Computed values

At the HSE06 level, a Ga vacancy plus added H near the amorphous Al2O3/amorphous InGaZnO4 interface (z = 2.2 Å into amorphous InGaZnO4, with z = 0 at interface 1) (remark: one site in one model; includes a wider rearrangement of the stack; the passivant doesn't stay bonded at the defect; its depth differs with its charge; not checked against measurements) shows a binding energy (positive if bound) relative to interstitial H 4.7 Å into the amorphous InGaZnO4 (Fermi level at mid-gap of amorphous InGaZnO4) of 0.15 eV.